Q: What does r2SCAN meta-GGA give for the (331) facet of cubic boron arsenide (F-43m) (remark: may be polar)?
A: The surface energy is 1.9 J/m².

Task: estimate the r2SCAN meta-GGA result for Pb2UO5 (C2/c).
Answer: density 8.88 g/cm³ and cohesive energy 5.48 eV/atom

Q: What does r2SCAN meta-GGA give for potassium fluoroselenite (P21/m)?
A: The volume is 18 Å³ per atom.

Q: What does r2SCAN meta-GGA give for RbMoB3O8 (P1)?
A: The density is 2.85 g/cm³ and the cohesive energy is 6.05 eV/atom.